Calculated properties

crystal & space group & method & electrons per atom (filled shells, Cd 4d) & band centre from the valence band top (filled shells, Cd 4d) [eV] & electrons per atom (filled shells, Zn 3d) & band centre from the valence band top (filled shells, Zn 3d) [eV] & electrons per atom (filled shells, Te 5s) & band centre from the valence band top (filled shells, Te 5s) [eV] \\
\hline
Cd2ZnTeO6 & R3 & r²SCAN & 9.9 & -6.35 & 9.9 & -4.21 & 0.7 & -9.59 \\